Computed values

SnCl3Br (Pmn2_1, orthorhombic), P = 4.5 GPa / DFT-LDA / cell volume per atom: 24 Å³/atom